Simulation summary

[HSE06 hybrid DFT] ZnO, zinc-site silver adjacent to zinc-site tin (AgZn–SnZn), charge +2, spin 1/2, about C1 symmetry, nucleus: Ag with 4 O at 2.03 to 2.51 Å, part of the defect and with the most spin (remark: transition-metal guests' couplings missed their lab check; the orbital term is left out, and may be large): smallest-magnitude principal value of the ¹⁰⁷Ag hyperfine tensor = 40.8 MHz, principal ¹⁰⁷Ag hyperfine coupling constant of intermediate magnitude = 65.7 MHz, largest-magnitude principal value of the ¹⁰⁷Ag hyperfine tensor = 136 MHz, core-polarization contribution to the ¹⁰⁷Ag Fermi-contact hyperfine term = 15.8 MHz